Computed values

crystal; space group; system; functional; remark; E_surf [J m-2]
(111)-oriented Fe2HfAl surface; Fm-3m, no. 225; -; r2SCAN; -; 2.14
Fe3In; Pm-3m; (110) surface; r2SCAN; -; 1.64
(331)-oriented Pt2In2O7 surface; Fd-3m, no. 227; -; r2SCAN; may be polar; 1.98
(100)-oriented ZrNb3C4 surface; Cmmm, no. 65; -; r2SCAN; -; 1.56
(11-1)-oriented Zn16Si16Sb31As surface; C2, no. 5; -; r2SCAN; -; 0.62
(101)-oriented YPd2Cu2Ag surface; Imm2, no. 44; -; r2SCAN; -; 1.46
Ba11Sr4YO16; I4/mmm; (100) surface; r2SCAN; -; 0.39
(120)-oriented Zr3As surface; P4_2/n, no. 86; -; r2SCAN+rVV10; -; 1.99
(100)-oriented Sc8Te surface; I4/mmm, no. 139; -; r2SCAN; -; 1.03
(021)-oriented InAlTe3 surface; Cc, no. 9; -; r2SCAN; -; 0.37
(11-24)-oriented TiAuAl surface; P6_3/mmc, no. 194; -; r2SCAN; -; 1.61
(10-12)-oriented Ti3NiZn2 surface; P-3m1, no. 164; -; r2SCAN+rVV10; -; 2.03